Computed values

crystal  symmetry  system  theory  density of electronic states g(E) within roughly 0.4 eV on either side of the Fermi level [states/eV per atom]  DOS spin polarization near E$_{F}$ [%]  highest spin moment of any atom [μ_B]  ⟨σ$_{∥}$⟩ (tension positive) [GPa]
intermetallic YFe$_{4}$Al$_{8}$  I4/mmm, No. 139  (001)-plane biaxial strain: -1.6%  GGA-PBEsol  0.578  -23.97  1.284  -5.317